Calculated properties

ordered In0.25Ga0.75Te0.5Se0.5 (P3m1, trigonal) was studied in PBE+D3(BJ) (remark: without LO-TO splitting), where its top optical phonon equals 287 cm-1. LaCu2 (P6/mmm, hexagonal) was studied in revPBE+D3(BJ), where its density of states within about 0.2 eV of the Fermi level equals 0.607 states/eV per atom and its mean Fermi velocity equals 5.360 10⁵ m/s. Fe2GeO5 (Cmc21) was studied in PBE+U, where its lattice constant a equals 14.27 Å, its lattice constant b equals 4.956 Å and its lattice constant c equals 5.070 Å. Within r2SCAN+D4, CuAl3 (Pm-3m, cubic) is found to have a calculated band gap of 0.00 eV. Within GGA-PBEsol, ordered AlP0.25As0.5Sb0.25 (Pm, monoclinic) ([001] axis strained uniaxially by +2.4%) is found to have an energy relative to the unstrained cell of 4.124 meV/atom and a uniaxial stress, positive in tension of 2.314 GPa. Within GLLB-SC, K3Cu3As2 (R-3m, rhombohedral) (under biaxial strain of +3% in the (0001) plane, other dimensions fixed) (remark: doubtful) is found to have a mean electron mass of 0.52 m_e. Mg2SnSiO6 (R3) was studied in r²SCAN, where its volume equals 9.9 Å³/atom. Ni7Si4 (P-6m2, hexagonal) (-0.5% (0001) biaxial strain) was studied in DFT-LDA, where its density of states within about 0.4 eV of the Fermi level equals 0.458 states/eV per atom, its energy relative to the unstrained cell equals 0.836 meV/atom and its mean in-plane stress, positive in tension equals -2.587 GPa. ordered Ir2In0.5Al0.5B2 (C2/m, monoclinic) was studied in vdW-DF2 (remark: doubtful: it includes the strain energy of another functional's geometry), where its energy of formation equals -0.11 eV/atom. perovskite RbMnF3 was studied in MS2, where its net moment equals 0.00 μB/atom. A sheet of Fe2SSe was studied in GGA-PBEsol (remark: doubtful), where its shortest distance from Fe to its first shell of neighbours equals 2.135 Å. HfZrSnO6 (P3m1, trigonal) (pressurized to 5 GPa) was studied in PET-OMAD-S (machine-learned potential), where its volume equals 10.6 Å³/atom. Within GGA-PBE, KCuH3 (I4/mcm) (-1.5% biaxial strain in the (001) plane) is found to have a lattice constant a of 5.803 Å, a lattice constant c of 7.053 Å, a density of 2.955 g/cm³, a mean distance to the nearest neighbour of 1.846 Å, a shortest distance from H to its first shell of neighbours of 1.573 Å and a longest distance from H to its first shell of neighbours of 1.763 Å. Within WC, ordered Sc0.5In0.5N (P4/mmm, tetragonal) is found to have a mean electron mass of 0.12 m_e. Within GGA-PBE, ordered Zr0.25Ti0.75N (C2/m, monoclinic) ([001] axis strained uniaxially by -1.5%) is found to have a longest distance from N to its first shell of neighbours of 2.230 Å and a mean transverse strain of 0.392 %. Ti5NiGe3Si3 (Imm2, orthorhombic) was studied in WC (remark: doubtful: it includes the strain energy of another functional's geometry), where its energy of formation equals -0.43 eV/atom. Within GGA-PBEsol, HfSiC2 (R3m) (-1.5% biaxial strain in the (0001) plane) is found to have a hole mass (harmonic mean over directions) of 1.704 m_e and a mean in-plane stress, positive in tension of -5.556 GPa. Within MACE-MPA-0 (machine-learned potential), Sn3Hf3P5N3 (P-6, hexagonal) is found to have an energy of formation of -0.31 eV/atom. CuAgI2 (P-4m2, tetragonal) was studied in GGA-PBEsol (remark: doubtful), where its mean electronic relative permittivity equals 6.238. ordered Ta1.5Nb0.5O5 (Amm2, orthorhombic) ([100] axis strained uniaxially by +1.5%) was studied in GGA-PBEsol (remark: doubtful), where its hole mass (harmonic mean over directions) equals 8.083 m_e. In2PAs (Cm) was studied in PBE+D3(BJ), where its energy of formation equals -0.17 eV/atom. TaSn3Se8 (P2/m, monoclinic) (+1% (010) biaxial strain) was studied in r2SCAN+D3(BJ), where its longest distance from Sn to its first shell of neighbours equals 2.790 Å and its strain normal to the (010) plane equals -0.282 %. ordered Ga0.25Al0.75As0.25Sb0.75 (R3m, rhombohedral) was studied in SevenNet-l3i5 (machine-learned potential), where its energy of formation equals -0.22 eV/atom. Within GGA-PBEsol, a 2D sheet of Sc2SSeTe is found to have an electron affinity of 4.64 eV.